PET-OMat-S (machine-learned potential) predicts that a substitutional antimony impurity at the selenium site (Sb_{Se}) (next to 3 Cr and 1 Mn) in AgCr4MnSe8 (I-4m2, tetragonal) (substitution level 1/16) has a substitution energy E_sub of 1.7 eV.